Computed values

crystal; symmetry; method; formation enthalpy [eV atom⁻¹]
tetragonal TlSrLaCuO5; P4mm, no. 99; r2SCAN+U; -2.19
monoclinic AgHgSe; C2/m, no. 12; r2SCAN+rVV10; -0.13
monoclinic Pd8AuSb2; Cm, no. 8; DFT-r2SCAN; -0.29
rhombohedral KHoIn2I6; R3, no. 146; r2SCAN+rVV10; -1.14
orthorhombic UVN2; Pnma, no. 62; DFT-r2SCAN; -1.48
orthorhombic V3W2Mo3; Immm, no. 71; DFT-r2SCAN; -0.12
orthorhombic LiBaHoTe3; Cmcm, no. 63; r2SCAN+rVV10; -1.74
rhombohedral KLi6RhO6; R-3m, no. 166; DFT-r2SCAN; -1.72
monoclinic K4Ac3CdO8; C2/m, no. 12; DFT-r2SCAN; -2.31
monoclinic PuMoF6; C2/m, no. 12; r2SCAN+U; -3.42
monoclinic Na2NiPtO4; P2/m, no. 10; r2SCAN+U; -1.37
SrPd4Sn2; P42/mnm; DFT-r2SCAN; -0.60
FeCuAl; P4/nmm; DFT-r2SCAN; -0.20
ScHfZrAl; Pmmm; DFT-r2SCAN; -0.24
AcMg2In2; I4/mmm; DFT-r2SCAN; -0.47
Ca(NH3)2(BH4)2; Pbcn; r2SCAN+rVV10; -0.43